First-principles data

Q: What does r²SCAN give for ScBi2AgS5 [Cmc21]?
A: The calculated minimum vertical gap between the valence and conduction bands is 1.15 eV and the calculated band gap with SOC is 0.76 eV.

Q: What does HSE06 give for ordered Ba0.5Sr0.5ZnF4 [I-4]?
A: The calculated band-gap energy is 7.43 eV.

Q: What does r²SCAN give for Zn2Cu7Sc3 [R-3m]?
A: The bare plasma frequency ωpl is 4.41 eV, the vF,rms is 4.22 ×10⁵ m/s, the ρλ is 11.4 ×10⁻¹⁶ Ω m², the minimum plasma energy ħω_p is 4.32 eV, the highest plasma frequency ωp in any direction is 4.45 eV and the resistivity × MFP along the best axis is 10.7 ×10⁻¹⁶ Ω m².

Task: estimate the r²SCAN result for Al8Y [I4/mmm].
Answer: abs. cross section per particle volume (small sphere in water, 400–700 nm) 5.8 μm²/μm³ and abs. cross section per particle volume (small sphere in water, 700–1350 nm) 1.9 μm²/μm³